DFT results

| Formula | Symmetry | System | Functional | Result |
|---|---|---|---|---|
| H11 Mg2 Sc6 | P3m1 | no spin | r2SCAN | computed bandgap energy 0.00 eV |
| Be1 Li4 N2 | R-3m | - | PBE | E_f -0.60 eV per atom |
| Mn1 O6 U2 | I4/mmm | - | r2SCAN+U | crystal density 9.42 g/cm^3 |
| SnH4 | C2/c | - | HSE06 | computed bandgap energy 6.05 eV |
| Mn1 Ni1 Sn1 | F-43m | - | r2SCAN+rVV10 | E_f -0.21 eV per atom |
| Ge1 Pd2 Tb1 | Pnma | - | PBE | average volume per atom 18.6 A^3/atom |
| Al1 Rb1 S2 | C2/c | - | G0W0 from r2SCAN | computed E_g,dir − E_g (G0W0, no excitonic effects) 0.00 eV |
| PdTlPb | P4/mbm | no spin | r2SCAN+rVV10 | bulk modulus 77 GPa |
| Mn4 P3 Tl1 | P4/mmm | transition: Néel | r2SCAN fit to orders | Weiss constant from a fit to ordered spin states -1656 K; spin-wave bandwidth from exchange constants fitted to magnetic orderings 181 meV; spin-wave velocity v_sw from exchange constants fitted to different magnetic orders 34.3 km/s |
| Cu1 Mn1 Pt2 | P4/mmm | - | r2SCAN | average volume per atom 14.1 A^3/atom |
| Cl3 Li1 Zn1 | Cmc2₁ | - | r2SCAN+rVV10 | E_f -1.70 eV per atom |
| Li-aegirine (LiFeSi₂O₆) | C2/c | - | r2SCAN+U | computed smallest direct band-gap energy E_g,dir 2.94 eV |